Calculated properties

DFT-PBE predicts that a neutral vacant Sb site (Va_Sb) in AlSb (#156) (biaxial ε∥ = +1% on (0001), 36 atoms/cell) has an average outward displacement of the defect's nearest neighbors of -0.292 Å and a max. displacement of host atoms of 0.693 Å.